DFT results

When a phosphorus atom occupying a germanium lattice site adjacent to a vacancy on the germanium sublattice in alpha-quartz GeO2 (space group No. 152) (q = -1, point group C1) is calculated with r2SCAN meta-GGA (remark: further local modes may be missing), the shortest P–O bond length at the defect is 1.463 angstrom, the O-O bond distance at the defect site is 1.470 angstrom and the total magnetic moment (spin contribution) is 0 Bohr magnetons.
We ran PBEsol at r²SCAN's lattice on a phosphorus atom occupying an oxygen lattice site in monoclinic Ga2O3 (O site with CN = 3, q = +1, Cs defect geometry) and found that its bond length r(P–O) in the defect centre is 1.748 angstrom.
We ran PBEsol at r²SCAN's lattice on a phosphorus atom occupying a silicon lattice site adjacent to oxygen at an interstitial site in 4H-SiC (4H host, defect with charge -1 and Cs point-group symmetry) and found that its bond length r(P–O) in the defect centre is 1.785 angstrom.